Simulation summary

* Ni2Ge3O8 (C2/m), temperature: 300: HSE06 4ph share of the total scattering rate of heat-carrying phonons at 300 K (HSE06 phonon BTE) 3.3 %, κ-weighted median phonon MFP (HSE06, BTE, 300 K) 98.3 nm
* MgNi2F6 (P42/mnm), temperature: 300: HSE06 4ph share of the total scattering rate of heat-carrying phonons at 300 K (HSE06 phonon BTE) 6.2 %, κ-weighted median phonon MFP (HSE06, BTE, 300 K) 27.8 nm
* BaMn2O(AsO4)2 (C2), temperature: 300: HSE06 4ph share of the total scattering rate of heat-carrying phonons at 300 K (HSE06 phonon BTE) 7.8 %, κ-weighted median phonon MFP (HSE06, BTE, 300 K) 20.5 nm
* ScVO3 (Pnma), temperature: 300: HSE06 4ph share of the total scattering rate of heat-carrying phonons at 300 K (HSE06 phonon BTE) 10.4 %, κ-weighted median phonon MFP (HSE06, BTE, 300 K) 10.9 nm
* Y2GaSe (Cmcm), temperature: 300, grain: 1: HSE06 4ph share of the total scattering rate of heat-carrying phonons at 300 K (HSE06 phonon BTE) 15.6 %, κ-weighted median phonon MFP (HSE06, BTE, 300 K) 29.3 nm
* TlDy3Te2 (Immm), temperature: 300: HSE06 4ph share of the total scattering rate of heat-carrying phonons at 300 K (HSE06 phonon BTE) 11.1 %, κ-weighted median phonon MFP (HSE06, BTE, 300 K) 33.2 nm
* FeTi2O5 (Cmcm), temperature: 300: HSE06 4ph share of the total scattering rate of heat-carrying phonons at 300 K (HSE06 phonon BTE) 8.7 %, κ-weighted median phonon MFP (HSE06, BTE, 300 K) 50.7 nm
* CaFeOSe (Pnma), temperature: 300: HSE06 4ph share of the total scattering rate of heat-carrying phonons at 300 K (HSE06 phonon BTE) 8.0 %, κ-weighted median phonon MFP (HSE06, BTE, 300 K) 55.7 nm
* Mn2VO5 (C2/m), temperature: 300: HSE06 4ph share of the total scattering rate of heat-carrying phonons at 300 K (HSE06 phonon BTE) 19.7 %, κ-weighted median phonon MFP (HSE06, BTE, 300 K) 11.4 nm
* InAsTe3 (P21/m): HSE06+D3 4ph share of the total scattering rate of heat-carrying phonons at 300 K (HSE06 phonon BTE) 5.7 %, κ-weighted median phonon MFP (HSE06, BTE, 300 K) 22.0 nm
* Sn5Te6 (C2/m), temperature: 300: HSE06 4ph share of the total scattering rate of heat-carrying phonons at 300 K (HSE06 phonon BTE) 13.4 %, κ-weighted median phonon MFP (HSE06, BTE, 300 K) 8.4 nm
* SrGe4O9 (P321), temperature: 300: HSE06 4ph share of the total scattering rate of heat-carrying phonons at 300 K (HSE06 phonon BTE) 10.4 %, κ-weighted median phonon MFP (HSE06, BTE, 300 K) 3.7 nm
* CuPtF6 (P-1), temperature: 300: HSE06 4ph share of the total scattering rate of heat-carrying phonons at 300 K (HSE06 phonon BTE) 10.5 %, κ-weighted median phonon MFP (HSE06, BTE, 300 K) 9.9 nm
* InCrTeO6 (P321), temperature: 300: HSE06 4ph share of the total scattering rate of heat-carrying phonons at 300 K (HSE06 phonon BTE) 2.3 %, κ-weighted median phonon MFP (HSE06, BTE, 300 K) 117.3 nm
* stannite-type Cu2HgGeTe4, temperature: 300: HSE06 4ph share of the total scattering rate of heat-carrying phonons at 300 K (HSE06 phonon BTE) 19.9 %, κ-weighted median phonon MFP (HSE06, BTE, 300 K) 103.7 nm
* Zn2NiSeO6 (R3), temperature: 300, grain: 20: HSE06 4ph share of the total scattering rate of heat-carrying phonons at 300 K (HSE06 phonon BTE) 12.3 %, κ-weighted median phonon MFP (HSE06, BTE, 300 K) 31.3 nm
* LiNiMnO4 (Imma), temperature: 300: HSE06 4ph share of the total scattering rate of heat-carrying phonons at 300 K (HSE06 phonon BTE) 2.3 %, κ-weighted median phonon MFP (HSE06, BTE, 300 K) 71.4 nm
* Zr2MoO6 (P-1), temperature: 300: HSE06 4ph share of the total scattering rate of heat-carrying phonons at 300 K (HSE06 phonon BTE) 2.1 %, κ-weighted median phonon MFP (HSE06, BTE, 300 K) 49.2 nm